According to DFT-LDA, In<sub>3</sub>P<sub>2</sub>As(100) in Pmn2<sub>1</sub>, no. 31 (d<sub>slab</sub> = 4.2 Å) (remark: doubtful: it includes the strain energy of another functional's geometry) has a specific surface energy of 0.64 J/m^2.